First-principles data

W4S4Se3Te in Pm
functional: r2SCAN+D3(BJ)
ΔHf: -0.7 eV/atom

Re3Ir in I4/mmm
functional: SCAN
remark: doubtful: it includes the strain energy of another functional's geometry
ΔHf: -0.1 eV/atom

orthorhombic Zn₂Cd₂S₂TeSe in Fmm2, No. 42, 1 + 1 superlattice
functional: DFT-PBEsol
ρ_calc: 5.245 g cm⁻³
mean nearest-neighbour distance: 2.453 Å
lattice parameter a: 8.132 Å
unit-cell parameter b: 8.294 Å
c: 11.76 Å
average nearest-neighbor distance around Cd (CN = 4): 2.613 Å

SnS2, sheet, two layers, turned 180°, S over Sn
functional: DFT (LDA)
calculated direct gap Eg,dir: 1.484 eV